First-principles data

α-BeO, $\mathrm{Zn_{i}}$ defect
functional: DFT (r2SCAN)
remark: the spin is unsure; a lower state may be missing
number of unpaired electrons in the 0 charge state: 0.0
number of unpaired electrons in the -2 charge state: 0.0
number of unpaired electrons in the -3 charge state: 1
number of unpaired electrons in the -4 charge state: 0.0
μ_Zn in the PAW sphere at defect charge state q = -3: 0.06 μB

clean Rh(111) slab, etch step CHF3(g) → CHF2 (on 1 Rh) + F (on 1 Rh) (CHF3 breaking its C-F bond), 0.99 nm² cell
functional: rev-vdW-DF2//r2SCAN+rVV10
remark: not checked against measurements; a lower path may exist; its electronic state is in doubt; r2SCAN+rVV10's magnetism here may be an artefact
activation energy from the adsorbed state: 1.87 eV
energy of the TS referenced to the separated reactants: 1.71 eV
reverse barrier: 1.82 eV
maximum energy climb along the reaction path, from any state to a later one: 1.87 eV